We ran hybrid DFT (HSE06) on C1 La1 Si2 V2 (#123) (at the lattice parameters of LaMo2Si2C) and found that its calculated band gap is 0.00 eV.
When Ba1 Cu3 O5 Sr1 (#38) (under biaxial strain of -1% in the (001) plane) is calculated with DFT (PBEsol), the calculated band gap is 0.00 eV.
We ran rSCAN on Co1 Cu1 Zn1 Zr1 (#216) and found that its total magnetic moment per atom is 0.42 μB/atom.
We ran PET-OMat-S (machine-learned potential) on ZnBiS2I (C2/m) and found that its volume per atom is 26.0 Å^3/atom.
When Lu1 Na1 O6 Sb2 (#146) is calculated with DFT (PBEsol) (remark: doubtful: two programs disagree under PBEsol), the m_h* (harmonic average over directions) is 1.419 m_e, the aggregate Young's modulus Y (VRH) is 98.24 GPa, the c11 is 187.2 GPa, the c12 is 82.90 GPa and the c13 is 34.69 GPa.
We ran DFT (r2SCAN) on Cu2 Mg3 Ni1 Y6 (#65) (under biaxial strain of +1% in the (010) plane) and found that its maximum distance from Ni to its first-shell neighbors is 2.974 Å and its strain perpendicular to the (010) plane is -0.889 %.
We ran DFT (PBEsol) on As2 In4 N1 P1 (#160) (+2% uniaxial deformation along [1-100]) (remark: without LO-TO splitting) and found that its highest-frequency Γ mode without LO–TO splitting is 492 cm^-1.
We ran r2SCAN+rVV10 on Cd1 Sn1 Te2 (#156) (at the lattice parameters of SnZnTe2) (remark: without LO-TO splitting) and found that its highest-frequency Γ mode without LO–TO splitting is 186 cm^-1.
We ran DFT (PBEsol) on Hf1 V4 W1 (#216) and found that its room-temperature resistivity is 121.2 micro-ohm cm.
We ran hybrid DFT (HSE06) on Cs4 Se1 Te1 (#166) and found that its calculated min. direct gap is 2.750 eV.
We ran DFT (PBEsol) on Cd2 S3 Zn1 (#36) (remark: without LO-TO splitting) and found that its highest-frequency Γ mode without LO–TO splitting is 315 cm^-1.
We ran DD-r2SCANH on LiYS2 (R-3m) and found that its calculated min. direct gap is 4.461 eV.